Computed values

| compound | symmetry | case | method | remark | result |
|---|---|---|---|---|---|
| Sr₂Ag₂AsBi | P3m1 | - | hybrid DFT (HSE06) | - | mean density of states in a window of roughly ±0.4 eV centred on EF 0.023 states/eV per atom |
| ordered Hf₀.₅Zr₀.₅Ge | P2₁/m | 4:4 superlattice | DFT (r2SCAN) | - | mean density of states in a window of roughly ±0.4 eV centred on EF 0.276 states/eV per atom |
| ordered PtGeTe₀.₅Se₀.₅ | P2₁ | 2:2 superlattice | PET-MAD-S 1.6 (machine-learned potential) | - | bulk elastic modulus 121 GPa |
| ordered Ba₂Zn₀.₅Cd₀.₅ | P4/mmm | 1:1 superlattice | PBEsol+D3(BJ) | doubtful: it includes the strain energy of another functional's geometry | formation enthalpy -0.10 eV atom⁻¹ |
| ordered LiAuSe₀.₅S₀.₅ | C2/m | 2:2 superlattice | DFT (r2SCAN) | - | average electron effective mass 0.47 m_0 |
| Al₂AgCuO₄ | R3̄m | 2:2 superlattice | optB86b-vdW | doubtful: it includes the strain energy of another functional's geometry | formation enthalpy -2.23 eV atom⁻¹ |
| AlTiZrHfN | Amm2 | 1:1 superlattice | hybrid DFT (HSE06) | - | calculated Eg 0.00 eV |
| ordered Sn₃Te₀.₅Se₀.₅ | Pmm2 | 2:2 superlattice | DFT (PBEsol) | doubtful: differences from other cells or methods may come from unequal k-meshes, smearings or other settings | formation enthalpy -0.16 eV atom⁻¹ |